Computed values

CrKAs2S7 (C2, #5) was studied in r2SCAN, where its net magnetic moment μ equals 0.27 μ_B/atom.
Within PBE, a (10-10) slab of chromium antimonide (about 10 Å thick, with As for the outermost Sb) is found to have a net magnetic moment μ of 1.48 μ_B/atom.